Simulation summary

Crystal  Space group  Theory  Colour CIELAB (L*)  Colour CIELAB (a*)  Colour CIELAB (b*)  Colour CIELAB (C*)
tetragonal HfZr6Al  P4/mmm, no. 123  r2SCAN  82  1  9  9
tetragonal TiTaIn2  P4/mmm, no. 123  r2SCAN  75  1  2  2
K3Ag2MgF9  P4/mmm  r2SCAN  76  -2  94  94
tetragonal Ba2MgGa4Sn3  P-4m2, no. 115  r2SCAN  81  0.00  -1  1